First-principles data

ScV2CoH6 (space group No. 38) was studied in DFT (LDA), where its mean atomic volume equals 7.0 Å³ per atom.
Within rSCAN, HfWCN (space group P3m1) is found to have a mean atomic volume of 11.1 Å³ per atom.